{"compound": "α-cristobalite SiO2(101) with 4.9 single silanols per nm²", "system": "band of the C-C stretch of CH3 bonded to C (mixed with the rock of CH3 bonded to C; antisymmetric N-C stretch of CH2 bonded to C and N; the 3rd highest in wavenumber of 3 such; one mode per cell) at the reacting site after the step O-H* + SiMe3(NEt2) → O-SiMe2(NEt2)* + CH4, 1.6 nm² cell", "method": "rev-vdW-DF2", "remark": "not checked against measurements; the product may have lower forms", "per-cell infrared absorption intensity for light polarized normal to the surface [km/mol]": 20}
{"compound": "clean W(110)", "system": "band of the Mo-O stretch of O bonded to Mo and W (mixed with the W-O stretch of O bonded to Mo and W; one mode per cell) at the reacting site after the step MoO2Cl2 → MoO2Cl* + Cl*, cell area 1.1 nm²", "method": "rev-vdW-DF2", "remark": "not checked against measurements; the product may have lower forms", "per-cell infrared absorption intensity for light polarized normal to the surface [km/mol]": 2.5}
{"compound": "β-Si3N4(0001) (NH2: 6.0 nm⁻², NH: 6.0 nm⁻²)", "system": "band of the symmetric N-H stretch of NH2 bonded to Hf (the lower in wavenumber of 2 such; one mode per cell) at the reacting site before the step N-HfCl(NH2)2* + NH3 → N-Hf(NH2)3* + HCl (earlier: HfCl4 binds at N-H and loses Cl as HCl, then NH3 replaces the grafted group's Cl with NH2, releasing HCl (twice)), cell area 1.5 nm²", "method": "r2SCAN+rVV10", "remark": "not checked against measurements", "per-cell infrared absorption intensity for light polarized normal to the surface [km/mol]": 0.2}
{"compound": "adsorbate-free (-111) face of monoclinic-phase HfO2", "system": "band of the antisymmetric C-H stretch of CH3 bonded to Si (5 modes per cell) at the reacting site after the step SiMe3Cl → SiMe3* + Cl*, cell area 1.3 nm²", "method": "rev-vdW-DF2", "remark": "not checked against measurements; the product may have lower forms", "per-cell infrared absorption intensity for light polarized normal to the surface [km/mol]": 8.8}